{"compound": "ordered Mg0.5Zn0.5S", "space_group": "No. 156", "system": "superlattice period 2 + 2", "method": "BLYP+U", "hole conductivity effective mass (directional harmonic mean) [m_e]": 0.563, "G_VRH [GPa]": 25.75, "E_VRH [GPa]": 66.88, "Hill-averaged Poisson ratio": 0.299, "polycrystalline longitudinal sound velocity [km/s]": 5.634, "aggregate shear-wave velocity VS [km/s]": 3.019}
{"compound": "ordered Rb0.5K0.5NbO3", "space_group": "No. 38", "system": "superlattice period 2 + 2", "method": "DFT (r2SCAN)", "remark": "doubtful", "hole conductivity effective mass (directional harmonic mean) [m_e]": 1.636}
{"compound": "3R-CuGaO2", "method": "DFT (r2SCAN)", "remark": "doubtful", "hole conductivity effective mass (directional harmonic mean) [m_e]": 1.884}
{"compound": "Na2SrSe2", "space_group": "No. 164", "method": "SOGGA", "hole conductivity effective mass (directional harmonic mean) [m_e]": 1.254}
{"compound": "BaGaBi", "space_group": "No. 156", "method": "DFT-PBEsol", "remark": "doubtful: the gap is so narrow that the bands may be inverted", "hole conductivity effective mass (directional harmonic mean) [m_e]": 0.248}
{"compound": "Ba2CuAgSb2", "space_group": "No. 187", "system": "superlattice period 1 + 1", "method": "hybrid DFT (HSE06)", "hole conductivity effective mass (directional harmonic mean) [m_e]": 0.119}
{"compound": "ordered GaTe0.5S0.5", "space_group": "No. 186", "method": "optPBE-vdW", "hole conductivity effective mass (directional harmonic mean) [m_e]": 0.302}
{"compound": "GeSeS", "space_group": "No. 115", "system": "superlattice period 2 + 2", "method": "TASK", "hole conductivity effective mass (directional harmonic mean) [m_e]": 0.797, "median optical transition energy [eV]": 6.522}
{"compound": "TlRbLi2TeSe", "space_group": "No. 99", "system": "superlattice period 1 + 1", "method": "r2SCAN-L", "remark": "doubtful", "hole conductivity effective mass (directional harmonic mean) [m_e]": 0.613}
{"compound": "BaSrCa4SeTe5", "space_group": "No. 12", "system": "superlattice period 2 + 2", "method": "DFT (r2SCAN)", "hole conductivity effective mass (directional harmonic mean) [m_e]": 0.391}
{"compound": "Ba2Mg2BiSbH2", "space_group": "P4mm", "system": "1 + 1 superlattice", "method": "GLLB-SC", "hole conductivity effective mass (directional harmonic mean) [m_e]": 0.442}
{"compound": "La2SeSF2", "space_group": "No. 99", "system": "superlattice period 1 + 1", "method": "DFT (r2SCAN)", "hole conductivity effective mass (directional harmonic mean) [m_e]": 0.665}
{"compound": "chalcopyrite CuGaSe2", "space_group": "I-42d", "method": "r2SCAN+D3(BJ)", "hole conductivity effective mass (directional harmonic mean) [m_e]": 0.223, "expt.": "hole mass 1.2 m_e"}
{"compound": "BaCaZrPbO6", "space_group": "No. 8", "system": "superlattice period 1 + 1", "method": "DFT (r2SCAN)", "remark": "doubtful: two programs disagree under PBEsol", "hole conductivity effective mass (directional harmonic mean) [m_e]": 1.103}
{"compound": "Ga2Se2Te", "space_group": "No. 109", "method": "DFT-PBEsol", "hole conductivity effective mass (directional harmonic mean) [m_e]": 0.371, "median optical transition energy [eV]": 4.516}
{"compound": "Pb2H2O2ClBr", "space_group": "No. 156", "method": "DFT (LDA)", "hole conductivity effective mass (directional harmonic mean) [m_e]": 1.832}
{"compound": "ordered Sr0.5Ca0.5GeO3", "space_group": "No. 51", "system": "superlattice period 2 + 2", "method": "HLE17", "remark": "doubtful", "hole conductivity effective mass (directional harmonic mean) [m_e]": 1.125}
{"compound": "ordered Ba0.5Ca0.5Mg2Sb2", "space_group": "No. 65", "system": "superlattice period 1 + 1", "method": "DFT (r2SCAN)", "remark": "doubtful", "hole conductivity effective mass (directional harmonic mean) [m_e]": 0.352}
{"compound": "LiLa2AuO2Te2", "space_group": "No. 115", "method": "DFT-PBEsol", "hole conductivity effective mass (directional harmonic mean) [m_e]": 0.364}
{"compound": "HgInGaS4", "space_group": "I-4", "system": "1 + 1 superlattice", "method": "DFT-PBEsol", "hole conductivity effective mass (directional harmonic mean) [m_e]": 0.360}
{"compound": "3R-AgInO2", "method": "hybrid DFT (HSE06)", "remark": "doubtful", "hole conductivity effective mass (directional harmonic mean) [m_e]": 1.291}
{"compound": "Cu2C2N2SeS", "space_group": "P3m1", "system": "1 + 1 superlattice", "method": "r2SCAN-L", "hole conductivity effective mass (directional harmonic mean) [m_e]": 0.681}
{"compound": "HfAuGa", "space_group": "No. 216", "method": "DFT (LDA)", "hole conductivity effective mass (directional harmonic mean) [m_e]": 0.763}
{"compound": "LaAlSe2", "space_group": "No. 6", "method": "DFT (r2SCAN)", "hole conductivity effective mass (directional harmonic mean) [m_e]": 0.259, "G_VRH [GPa]": 39.26, "E_VRH [GPa]": 96.96, "Hill-averaged Poisson ratio": 0.235, "polycrystalline longitudinal sound velocity [km/s]": 4.584, "aggregate shear-wave velocity VS [km/s]": 2.698}